Simulation summary

We ran r2SCAN with half a core hole on an O atom (neighbours Ga at 1.81 Å (which has 4 O), Zn at 1.96 Å (4 O), In at 2.00 Å (4 O); 2.56 Å from the defect) at an O vacancy (charge +2; the missing O was bonded to 2 In and 1 Zn; nearest metals In at 2.0 Å, In at 2.1 Å, Zn at 2.8 Å, Zn at 3.5 Å and Ga at 3.6 Å) in amorphous InGaZnO4 (remark: such values missed their lab check; a learned potential made the glass; includes a lasting rearrangement of the glass) and found that its oxygen K-edge absorption threshold shift ΔE relative to the same atom in the absence of the defect is -0.81 eV and its defect-induced shift of the same atom's O K-edge absorption centroid is -0.09 eV.